Calculated properties

Formula & Symmetry & Case & Functional & Remark & Result \\
\hline
LaIrAs & I4₁md & uniaxial strain ε = -4.5% along [100] & DFT-r2SCAN & - & average volume per atom 21.9 A^3/atom \\
CoNi₂Ge₄ & C2/m & - & MACE-MPA-0 (machine-learned potential) & without LO-TO splitting & highest phonon wavenumber at q = 0 (without LO–TO splitting) 245 1/cm \\
CsHgZn3As3 & Pmm2 & - & DFT-PBEsol & - & theoretical electronic band gap 0.00 eV \\
In3GaP4 & Amm2 & +1.5% biaxial strain in the (001) plane & DFT-r2SCAN & - & cell length a 4.155 Å; unit-cell edge length b 8.316 Å; lattice constant c 11.42 Å; ρ_calc 4.530 g/cm3; average distance from each atom to its closest neighbor 2.473 Å; shortest center-to-vertex distance in the P coordination polyhedron 2.408 Å \\
HfTiMo₂N₂ & Pm & [001]–[010] shear strain: +6.75% & WC & - & D(E) averaged from about 0.2 eV below to about 0.2 eV above EF 0.471 states/eV per atom \\
C12H8O4S4 & C2221 & +2.4% biaxial strain in the (001) plane & rVV10 & - & theoretical smallest direct gap 1.570 eV \\
RhCu2 & Cmcm & - & DFT (LDA) & - & average volume per atom 11.9 A^3/atom \\
FeCo2Ga & Fm-3m & -1.6% biaxial strain in the (001) plane & mBEEF & - & D(E) averaged from about 0.2 eV below to about 0.2 eV above EF 0.299 states/eV per atom; ⟨vF⟩ 5.736 10⁵ m/s; spin polarization near the Fermi level 31.09 %; maximum site-projected spin moment 2.855 μB; strain-induced change in total energy 5.448 meV atom⁻¹; average in-plane stress (σxx + σyy)/2 (tensile > 0) -4.309 GPa \\
ScSe3 & Cmcm & +2.4% uniaxial strain along [010] & DFT (LDA) & - & D(E) averaged from about 0.2 eV below to about 0.2 eV above EF 0.190 states/eV per atom \\
WAl3 & I4/mmm & - & GW (G0W0@PBE) & - & D(E) averaged from about 0.2 eV below to about 0.2 eV above EF 0.659 states/eV per atom; ⟨vF⟩ 4.107 10⁵ m/s \\
SiSn & P3m1 & - & DFT-r2SCAN & - & theoretical electronic band gap 0.60 eV \\
Ca8Te3SeH8 & C2/m & - & AM05 & - & theoretical smallest direct gap 1.273 eV \\
LaTaO₄ & I4₁/amd & - & rSCAN & - & effective mass of electrons 0.72 m₀ \\
Sc3RuIr2Pb3 & P-62m & - & MS-PBEl & doubtful: it includes the strain energy of another functional's geometry & ΔEf -0.47 eV atom⁻¹ \\
HfTaAl & P6₃/mmc & - & vdW-DF & - & lowest zone-center optical phonon frequency (negative if imaginary) 71.08 1/cm \\
Ta₅Cr₃ & P4/mmm & - & DFT-PBEsol & - & theoretical electronic band gap 0.00 eV \\